Relaxed structures from a DFT study of CH3CHOH adsorbed on Ir(111) precovered with 2.9 CH2CHCH2 per nm²

They can include metastable forms and reference structures, such as a clean host or a free molecule. Learned potentials proposed many of the starting structures, and made any amorphous part.

A slab (C11H20Ir96O), relaxed in rev-vdW-DF2 with the first 64 atoms held:
128
Lattice="10.9144 0 0 -5.4572 9.4522 0 0 0 27.5" pbc="T T F"
Ir 1.364 0.788 6
Ir 4.093 0.788 6
Ir 6.822 0.788 6
Ir 9.55 0.788 6
Ir 0 3.151 6
Ir 2.729 3.151 6
Ir 5.457 3.151 6
Ir 8.186 3.151 6
Ir -1.364 5.514 6
Ir 1.364 5.514 6
Ir 4.093 5.514 6
Ir 6.822 5.514 6
Ir -2.729 7.877 6
Ir 0 7.877 6
Ir 2.729 7.877 6
Ir 5.457 7.877 6
Ir 0 0 8.228
Ir 2.729 0 8.228
Ir 5.457 0 8.228
Ir 8.186 0 8.228
Ir -1.364 2.363 8.228
Ir 1.364 2.363 8.228
Ir 4.093 2.363 8.228
Ir 6.822 2.363 8.228
Ir -2.729 4.726 8.228
Ir 0 4.726 8.228
Ir 2.729 4.726 8.228
Ir 5.457 4.726 8.228
Ir -4.093 7.089 8.228
Ir -1.364 7.089 8.228
Ir 1.364 7.089 8.228
Ir 4.093 7.089 8.228
Ir 0 1.575 10.456
Ir 2.729 1.575 10.456
Ir 5.457 1.575 10.456
Ir 8.186 1.575 10.456
Ir -1.364 3.938 10.456
Ir 1.364 3.938 10.456
Ir 4.093 3.938 10.456
Ir 6.822 3.938 10.456
Ir -2.729 6.301 10.456
Ir 0 6.301 10.456
Ir 2.729 6.301 10.456
Ir 5.457 6.301 10.456
Ir -4.093 8.665 10.456
Ir -1.364 8.665 10.456
Ir 1.364 8.665 10.456
Ir 4.093 8.665 10.456
Ir 1.364 0.788 12.684
Ir 4.093 0.788 12.684
Ir 6.822 0.788 12.684
Ir 9.55 0.788 12.684
Ir 0 3.151 12.684
Ir 2.729 3.151 12.684
Ir 5.457 3.151 12.684
Ir 8.186 3.151 12.684
Ir -1.364 5.514 12.684
Ir 1.364 5.514 12.684
Ir 4.093 5.514 12.684
Ir 6.822 5.514 12.684
Ir -2.729 7.877 12.684
Ir 0 7.877 12.684
Ir 2.729 7.877 12.684
Ir 5.457 7.877 12.684
Ir 2.728 0.002 14.928
Ir 5.468 0.003 14.889
Ir -1.339 2.369 14.89
Ir 1.385 2.37 14.901
Ir 6.82 2.371 14.907
Ir -2.726 4.721 14.907
Ir 0.012 4.728 14.921
Ir 2.728 4.718 14.907
Ir 5.465 4.717 14.931
Ir -4.091 7.092 14.943
Ir -1.357 7.08 14.886
Ir 1.368 7.088 14.907
Ir 4.107 7.074 14.886
Ir -5.438 9.442 14.89
Ir 2.728 9.442 14.905
Ir 4.103 2.359 14.967
Ir -0.009 1.549 17.025
Ir 8.234 1.575 17.034
Ir -2.665 6.298 17.043
Ir 2.755 6.335 17.033
Ir -1.332 8.635 17.036
Ir 5.486 1.568 17.094
Ir 4.058 3.958 17.147
Ir 4.115 8.644 17.06
Ir 2.751 1.567 17.153
Ir -1.351 3.903 17.157
Ir 6.876 3.943 17.155
Ir 1.348 3.954 17.163
Ir 0.033 6.34 17.159
Ir 5.445 6.277 17.192
Ir 1.396 8.701 17.215
Ir -4.075 8.63 17.26
C -0.763 3.751 19.195
C 0.588 4.389 19.163
C 4.262 4.428 19.206
C 6.733 4.597 19.184
C 5.441 5.341 19.173
C 0.491 5.879 19.187
C 1.086 9.199 19.23
C 1.489 0.425 19.299
O 5.947 1.114 19.279
C 2.645 1.313 19.265
H 6.703 1.744 19.33
C -3.909 8.459 19.406
H 0.509 0.893 19.461
H -0.753 2.706 19.537
H 7.589 5.236 19.453
H 1.422 6.369 19.506
H 3.575 0.859 19.63
H 3.352 4.902 19.597
H 0.268 8.564 19.602
H 2.465 2.291 19.722
H 4.454 3.477 19.73
H -2.953 8.011 19.696
H 8.521 0.403 19.836
H 1.352 3.949 19.829
H -1.507 4.318 19.779
H 5.373 6.214 19.844
H -0.357 6.262 19.785
H 6.125 7.957 19.809
H 6.731 3.714 19.852
H 2.713 8.153 20.184
C 2.273 9.161 20.17
H 1.968 9.427 21.199

A slab (C11H20Ir96O), relaxed in rev-vdW-DF2 with the first 64 atoms held:
128
Lattice="10.9144 0 0 -5.4572 9.4522 0 0 0 27.5" pbc="T T F"
Ir 1.364 0.788 6
Ir 4.093 0.788 6
Ir 6.822 0.788 6
Ir 9.55 0.788 6
Ir 0 3.151 6
Ir 2.729 3.151 6
Ir 5.457 3.151 6
Ir 8.186 3.151 6
Ir -1.364 5.514 6
Ir 1.364 5.514 6
Ir 4.093 5.514 6
Ir 6.822 5.514 6
Ir -2.729 7.877 6
Ir 0 7.877 6
Ir 2.729 7.877 6
Ir 5.457 7.877 6
Ir 0 0 8.228
Ir 2.729 0 8.228
Ir 5.457 0 8.228
Ir 8.186 0 8.228
Ir -1.364 2.363 8.228
Ir 1.364 2.363 8.228
Ir 4.093 2.363 8.228
Ir 6.822 2.363 8.228
Ir -2.729 4.726 8.228
Ir 0 4.726 8.228
Ir 2.729 4.726 8.228
Ir 5.457 4.726 8.228
Ir -4.093 7.089 8.228
Ir -1.364 7.089 8.228
Ir 1.364 7.089 8.228
Ir 4.093 7.089 8.228
Ir 0 1.575 10.456
Ir 2.729 1.575 10.456
Ir 5.457 1.575 10.456
Ir 8.186 1.575 10.456
Ir -1.364 3.938 10.456
Ir 1.364 3.938 10.456
Ir 4.093 3.938 10.456
Ir 6.822 3.938 10.456
Ir -2.729 6.301 10.456
Ir 0 6.301 10.456
Ir 2.729 6.301 10.456
Ir 5.457 6.301 10.456
Ir -4.093 8.665 10.456
Ir -1.364 8.665 10.456
Ir 1.364 8.665 10.456
Ir 4.093 8.665 10.456
Ir 1.364 0.788 12.684
Ir 4.093 0.788 12.684
Ir 6.822 0.788 12.684
Ir 9.55 0.788 12.684
Ir 0 3.151 12.684
Ir 2.729 3.151 12.684
Ir 5.457 3.151 12.684
Ir 8.186 3.151 12.684
Ir -1.364 5.514 12.684
Ir 1.364 5.514 12.684
Ir 4.093 5.514 12.684
Ir 6.822 5.514 12.684
Ir -2.729 7.877 12.684
Ir 0 7.877 12.684
Ir 2.729 7.877 12.684
Ir 5.457 7.877 12.684
Ir 1.366 2.345 14.915
Ir -1.341 2.376 14.921
Ir 6.828 2.363 14.89
Ir -2.709 4.721 14.904
Ir 0.005 4.717 14.912
Ir 2.732 4.713 14.903
Ir 5.455 4.731 14.927
Ir -1.353 7.072 14.889
Ir 1.37 7.08 14.924
Ir 4.099 7.086 14.892
Ir 6.805 7.083 14.932
Ir -5.451 9.448 14.902
Ir 0.005 9.441 14.889
Ir 2.721 9.441 14.894
Ir -2.733 9.451 14.899
Ir 4.11 2.366 14.96
Ir 8.206 1.571 17.038
Ir 1.395 3.917 17.048
Ir -2.724 6.313 17.046
Ir -1.363 8.628 17.025
Ir 4.076 8.657 17.043
Ir 2.756 1.557 17.137
Ir 5.486 1.562 17.088
Ir 6.859 3.918 17.051
Ir -0.001 6.305 17.146
Ir 2.712 6.316 17.061
Ir -0.007 1.54 17.153
Ir 4.106 3.926 17.17
Ir 5.485 6.318 17.197
Ir -4.072 8.681 17.17
Ir 1.374 8.685 17.23
Ir -1.362 3.935 17.313
C 1.436 0.125 19.159
C 0.198 0.958 19.195
C 2.662 0.971 19.179
C -0.174 5.955 19.246
C 0.954 9.159 19.234
O 5.934 1.118 19.293
H 6.749 1.677 19.284
C 4.163 4.109 19.298
C -0.446 4.506 19.282
C 4.274 5.548 19.271
C 5.493 6.293 19.349
C -1.74 3.925 19.434
H 3.334 6.119 19.361
H 3.566 0.435 19.498
H 10.23 0.395 19.527
H 0.424 3.863 19.478
H 0.055 8.596 19.527
H -1.004 6.558 19.645
H 5.031 3.577 19.706
H 3.213 3.741 19.701
H -2.57 4.579 19.718
H 6.368 5.756 19.73
H 0.776 6.221 19.727
H 5.404 7.317 19.721
H 0.306 1.872 19.806
H 2.551 1.891 19.778
H 9.105 2.905 19.822
H -3.996 8.686 19.811
H 8.373 0.16 20.03
H 2.387 7.938 20.284
C 2.045 8.983 20.266
H 1.677 9.246 21.274

A slab (C11H20Ir96O), relaxed in rev-vdW-DF2 with the first 64 atoms held:
128
Lattice="10.9144 0 0 -5.4572 9.4522 0 0 0 27.5" pbc="T T F"
Ir 1.364 0.788 6
Ir 4.093 0.788 6
Ir 6.822 0.788 6
Ir 9.55 0.788 6
Ir 0 3.151 6
Ir 2.729 3.151 6
Ir 5.457 3.151 6
Ir 8.186 3.151 6
Ir -1.364 5.514 6
Ir 1.364 5.514 6
Ir 4.093 5.514 6
Ir 6.822 5.514 6
Ir -2.729 7.877 6
Ir 0 7.877 6
Ir 2.729 7.877 6
Ir 5.457 7.877 6
Ir 0 0 8.228
Ir 2.729 0 8.228
Ir 5.457 0 8.228
Ir 8.186 0 8.228
Ir -1.364 2.363 8.228
Ir 1.364 2.363 8.228
Ir 4.093 2.363 8.228
Ir 6.822 2.363 8.228
Ir -2.729 4.726 8.228
Ir 0 4.726 8.228
Ir 2.729 4.726 8.228
Ir 5.457 4.726 8.228
Ir -4.093 7.089 8.228
Ir -1.364 7.089 8.228
Ir 1.364 7.089 8.228
Ir 4.093 7.089 8.228
Ir 0 1.575 10.456
Ir 2.729 1.575 10.456
Ir 5.457 1.575 10.456
Ir 8.186 1.575 10.456
Ir -1.364 3.938 10.456
Ir 1.364 3.938 10.456
Ir 4.093 3.938 10.456
Ir 6.822 3.938 10.456
Ir -2.729 6.301 10.456
Ir 0 6.301 10.456
Ir 2.729 6.301 10.456
Ir 5.457 6.301 10.456
Ir -4.093 8.665 10.456
Ir -1.364 8.665 10.456
Ir 1.364 8.665 10.456
Ir 4.093 8.665 10.456
Ir 1.364 0.788 12.684
Ir 4.093 0.788 12.684
Ir 6.822 0.788 12.684
Ir 9.55 0.788 12.684
Ir 0 3.151 12.684
Ir 2.729 3.151 12.684
Ir 5.457 3.151 12.684
Ir 8.186 3.151 12.684
Ir -1.364 5.514 12.684
Ir 1.364 5.514 12.684
Ir 4.093 5.514 12.684
Ir 6.822 5.514 12.684
Ir -2.729 7.877 12.684
Ir 0 7.877 12.684
Ir 2.729 7.877 12.684
Ir 5.457 7.877 12.684
Ir 5.455 0.014 14.937
Ir 1.359 2.35 14.905
Ir -1.356 2.354 14.892
Ir 4.108 2.374 14.891
Ir 6.822 2.366 14.936
Ir 0.002 4.732 14.892
Ir 2.747 4.728 14.917
Ir 5.474 4.732 14.916
Ir 8.175 4.723 14.935
Ir -4.087 7.079 14.904
Ir -1.354 7.088 14.922
Ir 1.369 7.082 14.909
Ir 4.103 7.081 14.925
Ir -2.724 9.439 14.883
Ir 2.732 9.435 14.889
Ir 5.454 9.442 14.907
Ir 2.736 1.573 17.042
Ir -1.334 3.895 17.041
Ir -4.079 8.686 17.027
Ir 1.362 8.667 17.045
Ir 8.234 1.532 17.059
Ir 1.375 3.923 17.061
Ir 4.069 3.958 17.062
Ir 0.012 6.255 17.138
Ir 5.5 6.322 17.146
Ir 5.466 1.554 17.178
Ir 6.867 3.938 17.178
Ir -2.695 6.317 17.171
Ir 2.698 6.307 17.163
Ir -1.393 8.689 17.152
Ir 4.091 8.655 17.18
Ir 0.011 1.582 17.258
C -0.584 6.05 19.177
C -1.907 6.738 19.164
C 5.306 6.881 19.192
C 2.835 6.963 19.187
C 4.098 7.755 19.169
C -1.759 8.223 19.202
C 5.46 1.683 19.321
H 2.033 2.407 19.269
C 5.589 3.114 19.271
C 6.84 3.816 19.319
C 0.247 1.617 19.388
H 4.662 3.708 19.372
H -0.628 4.995 19.483
H 1.96 7.564 19.482
H 0.614 0.594 19.602
H 6.209 7.394 19.553
H -2.649 8.752 19.573
H 6.324 1.142 19.725
H 4.5 1.313 19.693
H 7.684 3.226 19.68
H 6.81 4.827 19.727
O 1.217 2.571 19.8
H 2.872 6.039 19.791
H 5.145 5.955 19.771
H -2.686 6.311 19.821
H 0.189 6.567 19.77
H -0.865 8.555 19.756
H 4.126 8.639 19.829
H 9.075 1.281 19.883
H -1.284 2.972 20.04
C -0.998 1.92 20.19
H -0.801 1.771 21.267

A slab (C11H20Ir96O), relaxed in rev-vdW-DF2 with the first 64 atoms held:
128
Lattice="10.9144 0 0 -5.4572 9.4522 0 0 0 27.5" pbc="T T F"
Ir 1.364 0.788 6
Ir 4.093 0.788 6
Ir 6.822 0.788 6
Ir 9.55 0.788 6
Ir 0 3.151 6
Ir 2.729 3.151 6
Ir 5.457 3.151 6
Ir 8.186 3.151 6
Ir -1.364 5.514 6
Ir 1.364 5.514 6
Ir 4.093 5.514 6
Ir 6.822 5.514 6
Ir -2.729 7.877 6
Ir 0 7.877 6
Ir 2.729 7.877 6
Ir 5.457 7.877 6
Ir 0 0 8.228
Ir 2.729 0 8.228
Ir 5.457 0 8.228
Ir 8.186 0 8.228
Ir -1.364 2.363 8.228
Ir 1.364 2.363 8.228
Ir 4.093 2.363 8.228
Ir 6.822 2.363 8.228
Ir -2.729 4.726 8.228
Ir 0 4.726 8.228
Ir 2.729 4.726 8.228
Ir 5.457 4.726 8.228
Ir -4.093 7.089 8.228
Ir -1.364 7.089 8.228
Ir 1.364 7.089 8.228
Ir 4.093 7.089 8.228
Ir 0 1.575 10.456
Ir 2.729 1.575 10.456
Ir 5.457 1.575 10.456
Ir 8.186 1.575 10.456
Ir -1.364 3.938 10.456
Ir 1.364 3.938 10.456
Ir 4.093 3.938 10.456
Ir 6.822 3.938 10.456
Ir -2.729 6.301 10.456
Ir 0 6.301 10.456
Ir 2.729 6.301 10.456
Ir 5.457 6.301 10.456
Ir -4.093 8.665 10.456
Ir -1.364 8.665 10.456
Ir 1.364 8.665 10.456
Ir 4.093 8.665 10.456
Ir 1.364 0.788 12.684
Ir 4.093 0.788 12.684
Ir 6.822 0.788 12.684
Ir 9.55 0.788 12.684
Ir 0 3.151 12.684
Ir 2.729 3.151 12.684
Ir 5.457 3.151 12.684
Ir 8.186 3.151 12.684
Ir -1.364 5.514 12.684
Ir 1.364 5.514 12.684
Ir 4.093 5.514 12.684
Ir 6.822 5.514 12.684
Ir -2.729 7.877 12.684
Ir 0 7.877 12.684
Ir 2.729 7.877 12.684
Ir 5.457 7.877 12.684
Ir 0.01 0.008 14.899
Ir 8.176 0.004 14.884
Ir 4.1 2.35 14.899
Ir -1.362 2.361 14.898
Ir 1.376 2.357 14.93
Ir 6.823 2.361 14.923
Ir -2.72 4.728 14.911
Ir 0.021 4.72 14.903
Ir 2.737 4.72 14.918
Ir 5.469 4.724 14.905
Ir -4.086 7.081 14.928
Ir -1.346 7.085 14.934
Ir 1.372 7.072 14.908
Ir 4.092 7.082 14.91
Ir -2.712 9.448 14.905
Ir 0.001 9.442 14.916
Ir -1.347 3.931 17.017
Ir 4.143 3.912 17.03
Ir 1.386 8.62 17.037
Ir -4.11 8.688 17.044
Ir 4.091 8.695 17.05
Ir 2.771 1.579 17.148
Ir 5.483 6.322 17.1
Ir 5.472 1.532 17.152
Ir -0.029 1.572 17.17
Ir 8.178 1.568 17.165
Ir 1.381 3.913 17.169
Ir 6.852 3.955 17.175
Ir -2.692 6.306 17.169
Ir 0.042 6.256 17.164
Ir 2.786 6.297 17.236
Ir -1.386 8.675 17.15
C 6.113 1.313 19.174
C 7.44 1.992 19.164
C 0.169 2.156 19.205
C 2.641 2.222 19.177
C 1.385 3.024 19.164
C 7.309 3.482 19.205
C -0.569 6.114 19.203
C -1.927 6.732 19.166
C -1.873 8.22 19.18
H 5.071 5.17 19.33
O 4.884 6.134 19.292
C 3.398 6.301 19.251
H 6.179 0.253 19.462
H 3.524 2.814 19.467
H 8.224 3.993 19.536
H -0.573 5.069 19.543
H -2.829 8.676 19.481
H -0.731 2.678 19.559
H 3.638 8.422 19.642
H 2.971 5.408 19.735
H 0.305 1.222 19.778
H 2.595 1.306 19.792
H 8.216 1.551 19.817
H 5.345 1.815 19.788
H 6.471 3.812 19.849
H 1.364 3.915 19.818
H -2.698 6.268 19.807
H 0.166 6.689 19.791
H -1.051 8.643 19.783
C 3.117 7.544 20.067
H 2.04 7.763 20.07
H 3.46 7.407 21.107

A slab (C11H20Ir96O), relaxed in rev-vdW-DF2 with the first 64 atoms held:
128
Lattice="10.9144 0 0 -5.4572 9.4522 0 0 0 27.5" pbc="T T F"
Ir 1.364 0.788 6
Ir 4.093 0.788 6
Ir 6.822 0.788 6
Ir 9.55 0.788 6
Ir 0 3.151 6
Ir 2.729 3.151 6
Ir 5.457 3.151 6
Ir 8.186 3.151 6
Ir -1.364 5.514 6
Ir 1.364 5.514 6
Ir 4.093 5.514 6
Ir 6.822 5.514 6
Ir -2.729 7.877 6
Ir 0 7.877 6
Ir 2.729 7.877 6
Ir 5.457 7.877 6
Ir 0 0 8.228
Ir 2.729 0 8.228
Ir 5.457 0 8.228
Ir 8.186 0 8.228
Ir -1.364 2.363 8.228
Ir 1.364 2.363 8.228
Ir 4.093 2.363 8.228
Ir 6.822 2.363 8.228
Ir -2.729 4.726 8.228
Ir 0 4.726 8.228
Ir 2.729 4.726 8.228
Ir 5.457 4.726 8.228
Ir -4.093 7.089 8.228
Ir -1.364 7.089 8.228
Ir 1.364 7.089 8.228
Ir 4.093 7.089 8.228
Ir 0 1.575 10.456
Ir 2.729 1.575 10.456
Ir 5.457 1.575 10.456
Ir 8.186 1.575 10.456
Ir -1.364 3.938 10.456
Ir 1.364 3.938 10.456
Ir 4.093 3.938 10.456
Ir 6.822 3.938 10.456
Ir -2.729 6.301 10.456
Ir 0 6.301 10.456
Ir 2.729 6.301 10.456
Ir 5.457 6.301 10.456
Ir -4.093 8.665 10.456
Ir -1.364 8.665 10.456
Ir 1.364 8.665 10.456
Ir 4.093 8.665 10.456
Ir 1.364 0.788 12.684
Ir 4.093 0.788 12.684
Ir 6.822 0.788 12.684
Ir 9.55 0.788 12.684
Ir 0 3.151 12.684
Ir 2.729 3.151 12.684
Ir 5.457 3.151 12.684
Ir 8.186 3.151 12.684
Ir -1.364 5.514 12.684
Ir 1.364 5.514 12.684
Ir 4.093 5.514 12.684
Ir 6.822 5.514 12.684
Ir -2.729 7.877 12.684
Ir 0 7.877 12.684
Ir 2.729 7.877 12.684
Ir 5.457 7.877 12.684
Ir 0.007 0 14.918
Ir 8.208 0.005 14.92
Ir 9.552 2.344 14.916
Ir 1.36 2.369 14.937
Ir 4.101 2.357 14.875
Ir 6.848 2.36 14.923
Ir 0.003 4.713 14.892
Ir 2.726 4.731 14.923
Ir 5.479 4.719 14.904
Ir 8.186 4.714 14.908
Ir -4.09 7.099 14.882
Ir -1.349 7.095 14.912
Ir 1.376 7.089 14.885
Ir 4.083 7.086 14.939
Ir -2.729 9.441 14.907
Ir 0.006 9.439 14.897
Ir 2.789 1.577 17.042
Ir 5.444 1.559 17.049
Ir -1.338 3.949 17.04
Ir 4.133 3.906 17.049
Ir 5.495 6.27 17.039
Ir 1.377 8.666 17.044
Ir -2.722 6.309 17.058
Ir -0.014 6.31 17.057
Ir -4.078 8.651 17.147
Ir 0.04 1.582 17.154
Ir 8.191 1.551 17.165
Ir 1.383 3.911 17.176
Ir 2.749 6.307 17.172
Ir 4.112 8.625 17.161
Ir 6.84 3.946 17.308
Ir -1.341 8.672 17.264
C 0.563 1.103 19.168
C 4.79 8.419 19.178
C -4.794 9.075 19.152
C 7.913 1.893 19.253
C 7.713 3.354 19.296
C 1.356 4.071 19.314
C 1.398 5.503 19.262
C 2.612 6.262 19.314
C 6.457 4.015 19.437
H 0.444 6.047 19.371
H -1.859 6.79 19.356
H 0.031 8.298 19.445
C -1.049 8.564 19.39
H 1.504 1.588 19.452
H 8.613 3.952 19.495
H 4.856 7.363 19.474
H 7.041 1.324 19.604
H 5.578 3.424 19.711
H 0.422 3.644 19.689
H 2.254 3.597 19.728
H 3.476 5.725 19.724
H 2.511 7.287 19.682
H 4.819 1.19 19.817
H -0.253 1.495 19.8
H 8.818 1.571 19.781
H 6.45 5.043 19.808
H -4.001 8.612 19.763
H 4.034 8.938 19.793
O -1.83 7.543 19.992
H 3.138 0.704 20.146
C 4.184 0.375 20.194
H 4.436 0.185 21.253

A slab (C9H15Ir96), relaxed in rev-vdW-DF2 with the first 64 atoms held:
120
Lattice="10.9144 0 0 -5.4572 9.4522 0 0 0 27.5" pbc="T T F"
Ir 1.364 0.788 6
Ir 4.093 0.788 6
Ir 6.822 0.788 6
Ir 9.55 0.788 6
Ir 0 3.151 6
Ir 2.729 3.151 6
Ir 5.457 3.151 6
Ir 8.186 3.151 6
Ir -1.364 5.514 6
Ir 1.364 5.514 6
Ir 4.093 5.514 6
Ir 6.822 5.514 6
Ir -2.729 7.877 6
Ir 0 7.877 6
Ir 2.729 7.877 6
Ir 5.457 7.877 6
Ir 0 0 8.228
Ir 2.729 0 8.228
Ir 5.457 0 8.228
Ir 8.186 0 8.228
Ir -1.364 2.363 8.228
Ir 1.364 2.363 8.228
Ir 4.093 2.363 8.228
Ir 6.822 2.363 8.228
Ir -2.729 4.726 8.228
Ir 0 4.726 8.228
Ir 2.729 4.726 8.228
Ir 5.457 4.726 8.228
Ir -4.093 7.089 8.228
Ir -1.364 7.089 8.228
Ir 1.364 7.089 8.228
Ir 4.093 7.089 8.228
Ir 0 1.575 10.456
Ir 2.729 1.575 10.456
Ir 5.457 1.575 10.456
Ir 8.186 1.575 10.456
Ir -1.364 3.938 10.456
Ir 1.364 3.938 10.456
Ir 4.093 3.938 10.456
Ir 6.822 3.938 10.456
Ir -2.729 6.301 10.456
Ir 0 6.301 10.456
Ir 2.729 6.301 10.456
Ir 5.457 6.301 10.456
Ir -4.093 8.665 10.456
Ir -1.364 8.665 10.456
Ir 1.364 8.665 10.456
Ir 4.093 8.665 10.456
Ir 1.364 0.788 12.684
Ir 4.093 0.788 12.684
Ir 6.822 0.788 12.684
Ir 9.55 0.788 12.684
Ir 0 3.151 12.684
Ir 2.729 3.151 12.684
Ir 5.457 3.151 12.684
Ir 8.186 3.151 12.684
Ir -1.364 5.514 12.684
Ir 1.364 5.514 12.684
Ir 4.093 5.514 12.684
Ir 6.822 5.514 12.684
Ir -2.729 7.877 12.684
Ir 0 7.877 12.684
Ir 2.729 7.877 12.684
Ir 5.457 7.877 12.684
Ir 2.727 0 14.933
Ir 5.463 0.011 14.882
Ir -1.341 2.37 14.908
Ir 1.38 2.367 14.909
Ir 4.087 2.366 14.938
Ir 6.827 2.379 14.893
Ir -2.726 4.72 14.914
Ir 0.007 4.724 14.925
Ir 2.729 4.712 14.906
Ir 5.465 4.718 14.93
Ir -4.086 7.091 14.946
Ir -1.362 7.08 14.893
Ir 1.368 7.073 14.899
Ir 4.112 7.069 14.89
Ir -5.434 9.444 14.893
Ir 2.746 9.449 14.897
Ir -0.013 1.546 17.038
Ir -2.661 6.3 17.05
Ir 2.756 6.327 17.032
Ir 5.501 1.564 17.059
Ir 8.194 1.552 17.065
Ir 4.066 3.944 17.15
Ir 4.1 8.646 17.065
Ir -1.297 8.654 17.054
Ir 1.39 8.685 17.067
Ir 2.772 1.565 17.16
Ir -1.354 3.899 17.157
Ir 6.87 3.929 17.155
Ir 1.352 3.952 17.169
Ir 0.038 6.342 17.168
Ir 5.45 6.275 17.186
Ir -4.075 8.626 17.235
C -0.762 3.773 19.198
C 0.593 4.404 19.168
C 4.27 4.437 19.206
C 6.74 4.583 19.181
C 5.457 5.336 19.174
C 0.511 5.896 19.196
C 1.501 0.483 19.296
C 2.685 1.327 19.277
H 0.534 0.985 19.44
C -3.951 8.514 19.387
H 7.6 5.211 19.463
H 1.444 6.389 19.509
H 3.598 0.834 19.634
H -0.768 2.734 19.553
H 3.364 4.922 19.592
H 2.54 2.312 19.731
H 4.456 3.487 19.735
H -3.019 8.033 19.701
H 6.735 3.658 19.784
H 1.356 3.953 19.829
H -1.506 4.354 19.767
H 5.4 6.219 19.832
H -0.332 6.291 19.788
H 6.055 8.05 19.778
